Within LDA, BeHg3Te4 in I-42m, tetragonal is found to have a formation energy from the elements of -0.2 eV/atom.
AgCuHf2K2Te6 in Amm2, orthorhombic was studied in r²SCAN, where its formation energy from the elements equals -0.9 eV/atom.
Within PBEsol, CuGdGe in P63/mmc, hexagonal is found to have a formation energy from the elements of -0.7 eV/atom.
Pt2NiAl3 in Ibam was studied in LAK, where its formation energy from the elements equals -0.7 eV/atom.
Within HSE06, Co2ScTi in P4/mmm, tetragonal (remark: doubtful: it includes the strain energy of another functional's geometry) is found to have a formation energy from the elements of -0.5 eV/atom.
Within PET-OMat-S (machine-learned potential), ordered Hg0.5Zn0.5Te in P3m1, trigonal is found to have a formation energy from the elements of -0.3 eV/atom.
Within PET-OMat-S (machine-learned potential), AlFe7N2 in P4/mmm, tetragonal is found to have a formation energy from the elements of -0.2 eV/atom.
ErO8Rb3V2 in P-3m1, trigonal was studied in PBEsol (remark: not the ground state), where its formation energy from the elements equals -2.6 eV/atom.
Within HSE06, BiSiTe3 in P21/m, monoclinic (remark: doubtful: it includes the strain energy of another functional's geometry) is found to have a formation energy from the elements of 0.0 eV/atom.
Within SevenNet-l3i5 (machine-learned potential), TaTiSi3C5 in Cm is found to have a formation energy from the elements of -0.1 eV/atom.
AlLa2O6Sc in C2/m, monoclinic was studied in vdW-DF2, where its formation energy from the elements equals -3.8 eV/atom.
BeCuGaSe3 in Cc, monoclinic was studied in r²SCAN, where its formation energy from the elements equals -0.7 eV/atom.
CO2 in Pbcn was studied in rVV10, where its formation energy from the elements equals -1.4 eV/atom.
O12UY6 in R-3, rhombohedral was studied in N12 (remark: doubtful: it includes the strain energy of another functional's geometry), where its formation energy from the elements equals -3.5 eV/atom.
Within PBEsol+D3, InGa2Se3 in C2/m (remark: doubtful: it includes the strain energy of another functional's geometry) is found to have a formation energy from the elements of -0.5 eV/atom.
Cu2Se2Sr in C2/c, monoclinic was studied in PBEsol, where its formation energy from the elements equals -0.8 eV/atom.